{"compound": "hexagonal diamond Sn", "space_group": "P63/mmc", "method": "r2SCAN", "CIE 1976 lightness": 76, "CIELAB a*": 1, "b* coordinate in CIELAB colour space": -8, "chroma C*": 8}
{"compound": "alpha-ferrous sulphate", "method": "r2SCAN+U", "mean Bader basin volume V_Bader of Fe [Å^3]": 9.7, "mean Bader basin volume V_Bader of S [Å^3]": 3.5, "mean Bader basin volume V_Bader of O [Å^3]": 14.1}